First-principles data

Calculations on the elementary step C2H2* + O* → CHC* + OH* on Ru(10-11) with rev-vdW-DF2 yield a C-H distance in the transition state (breaking bond) of 1.34 Å, a H-O distance in the transition state (forming bond) of 1.31 Å, a magnitude of the transition state's imaginary frequency (rigid slab) of 1514 cm-1, a net Bader charge on the adsorbate in the transition state of -1.30 e and a zero-point correction to the forward barrier of -0.13 eV.